Computed values

r2SCAN+rVV10 run on OH-terminated α-cristobalite SiO2(101), 4.9 single SiOH/nm², reaction O-HfCl3* + H2O + H2O → O-HfCl2(OH)* + HCl + H2O (co-reactant's ligand exchange; following O-H* + HfCl4 → O-HfCl3* + HCl; the grafted Hf is bonded to one O and one OH of the surface), in-plane supercell area 1.63 nm² finished: d(Hf-O) of the new bond, product = 1.98 Å